r2SCAN run on tetragonal Al5S4Si (I4/m, #87), under 4 GPa pressure finished: DOS within ~0.2 eV of E_F = 0.240 states/eV per atom